Computed values

DFT (r2SCAN) predicts that rhombohedral Al3ZnY2 (space group R-3m) (face: (0 2 1)) has a (021) surface energy (lowest-energy termination) of 1.33 J/m^2.